First-principles data

Within r2SCAN meta-GGA, modderite (CoAs) (remark: another defect is cheaper) is found to have an energy of the cheapest swap of two unlike atoms of 3.30 eV.

Within r2SCAN meta-GGA, Ca6Cu2Sn7 [C2/m] is found to have a net magnetic moment of 0.00 μB per atom.

Within r2SCAN+rVV10, Cu2PdTe6 [P21/c] is found to have a shear modulus of 12 GPa and a Young's modulus of 30 GPa.

MgIn16Ge7Te32 [I-4] was studied in HSEsol, where its calculated band gap equals 0.96 eV.

LiBi4Cu3W8O32 [P-1] was studied in HSE06 hybrid DFT, where its net magnetic moment equals 0.00 μB per atom.

CsIr2In9 [P6/mmm] was studied in r2SCAN+rVV10, where its shear modulus equals 39 GPa and its Young's modulus equals 97 GPa.

Within HSE06 hybrid DFT, Sm2(SeO3)3 [P-1] (remark: 4f levels left out) is found to have a calculated least direct gap of 5.32 eV and a calculated band gap with spin-orbit coupling of 5.26 eV.

Bi15O21(BO3) [P1] was studied in r2SCANh, where its calculated band gap equals 3.50 eV.

W2AlSi3 [P4mm] was studied in r2SCAN+rVV10, where its net magnetic moment equals 0.00 μB per atom.

Ca16TiSi7O32 [P1] was studied in r2SCAN meta-GGA, where its volume equals 12.4 Å³ per atom.

Within r2SCAN meta-GGA, K3MnCrO8 [R3m] is found to have a formation energy of -1.88 eV per atom.

Ni3AlO6 [P-3m1] was studied in r2SCANh (remark: the magnetic order is undecided), where its net magnetic moment equals 0.25 μB per atom.

Mg2GaCr3S8 [R-3m] was studied in r2SCAN+rVV10, where its bulk modulus equals 89 GPa.

Within r2SCAN meta-GGA, Ag3GeO4 [C2] is found to have a formation energy of -0.69 eV per atom.

ThRu2B2 [Fddd] was studied in DFT (PBEsol), where its calculated band gap equals 0.00 eV.

Within DFT (PBEsol), Sc6FeAs2 [P-62m] is found to have a bulk modulus of 90 GPa.

Within r2SCAN+rVV10, the (112) facet of SnTe2 [I4/mcm] is found to have a surface energy of 0.26 J/m².

Within r2SCAN meta-GGA, the (201) facet of Y4Sb3Se [Cmmm] is found to have a surface energy of 0.55 J/m².

The F(i) defect in GaN was studied in the study of a defect in DD-RSH-CAM (with r2SCAN's lattice and size correction), where its defect's donor level by DD-RSH-CAM, below the conduction-band bottom equals 2.55 eV, its defect's acceptor level by DD-RSH-CAM, above the valence-band top equals 1.08 eV and its defect's deepest level by DD-RSH-CAM, from the nearer band edge equals 1.08 eV.

The (211) facet of Ti4TaIr3 [Im-3m] was studied in r2SCAN meta-GGA, where its surface energy equals 2.54 J/m².

Within r2SCANh, Ti15MoS32 [R-3m] is found to have a density of 3.23 g/cm³ and an energy above competing phases of 45 meV/atom.

Within r2SCAN+rVV10, the (201) facet of Na2MgBr4 [Cmmm] is found to have an adsorption energy of CO by the try's functional of -0.397 eV and a length of the adsorbed CO's bond of 1.125 Å.

Bi2GeTe4 [R-3m] was studied in the RPA on the rivals' mixture (on r2SCAN's orbitals), where its energy above the rivals' mixture by the RPA equals 34 meV per atom.

Within r2SCAN meta-GGA, Co2FeGa [Fm-3m] is found to have a shear modulus of 105 GPa and a Young's modulus of 269 GPa.

C4P2F12 [P-1] was studied in DD-r2SCANH, where its calculated band gap equals 7.44 eV.

Li on Y's site in Y2WO6 [P2/c] was studied in r2SCAN, against HSE06's band edges, where its defect's donor level, below the conduction-band bottom equals 3.45 eV, its defect's acceptor level, above the valence-band top equals 1.58 eV and its defect's deepest level, from the nearer band edge equals 1.58 eV.

Within HSE06 hybrid DFT, Ba16Zr3Ti12IrO48 [R3m] is found to have a calculated band gap of 1.58 eV.

Within r2SCAN meta-GGA, KAsO2NH [R-3] is found to have a formation energy of -1.07 eV per atom.

schafarzikite-type ZnSb2O4 was studied in HSE06 hybrid DFT, where its calculated least direct gap equals 3.66 eV and its calculated band gap with spin-orbit coupling equals 3.62 eV.

Mo7ReS16 [Amm2] was studied in r2SCAN+rVV10, where its density equals 5.25 g/cm³, its energy above competing phases equals 40 meV/atom and its cohesive energy equals 5.05 eV/atom.

Mn5Co3 [Cmmm] (double counting: fixed, kelvin: 600) was studied in r2SCAN+DMFT at 600 K with a fixed double counting, paramagnetic, where its paramagnet's gap by DMFT equals 0.0 eV.

Ba3Zn3Ga2 [Cmcm] was studied in r2SCAN meta-GGA, where its formation energy equals -0.33 eV per atom.